Simulation summary

When Al3AgCo2 [Cm] (at 1.5 GPa) is calculated with DFT (PBEsol), the calculated E_g is 0.0 eV.